SrPt2As2 (P21/c), r2SCAN structure, axes b < c < a
functional: r2SCAN with spin–orbit coupling + Boltzmann transport with a constant mean free path
remark: not checked against measurements
Δρ_⊥/ρ_0 (orbital, averaged over three axes, Bλ = 100 T·nm): 3.8 %
Δρ_⊥/ρ_0 (orbital, averaged over three axes, Bλ = 1000 T·nm): 87 %
longitudinal orbital magnetoresistance Δρ/ρ at Bℓ = 100 T nm, averaged over three axes: 1.9 %
longitudinal orbital magnetoresistance Δρ/ρ at Bℓ = 1000 T nm, averaged over three axes: 27 %